Computed values

crystal	space group	system	theory	largest wavenumber from the one-atom partial Hessian (rest of the lattice frozen) [cm⁻¹]	Einstein wavenumber along the intermediate principal axis (all other atoms fixed) [cm⁻¹]	single-atom vibrational frequency in the softest direction with all other atoms frozen [cm⁻¹]
wurtzite AlN	-	complex formed by a hydrogen interstitial and a substitutional magnesium impurity at the aluminum site (Hᵢ–Mg_Al), charge 0, Cs symmetry, atom: the defect's H, with 1 N as neighbours	DFT-r2SCAN	3143	969	955
HfZrO₄	Pc, monoclinic	complex formed by a substitutional tungsten impurity at the hafnium site and a substitutional silicon impurity at the hafnium site (W_Hf–Si_Hf), polar orthorhombic phase, Hf and Zr in alternate (001) planes, charge +2, C1 symmetry, atom: the defect's Si, with 4 O as neighbours	DFT-r2SCAN	628	604	514
4H-SiC	-	complex formed by a substitutional vanadium impurity at the silicon site and a silicon antisite on the carbon site, 4H polytype, charge 0, Cs but nearly C3v symmetry, atom: the defect's Si, with 3 Si and 1 V as neighbours	DFT-r2SCAN	477	468	464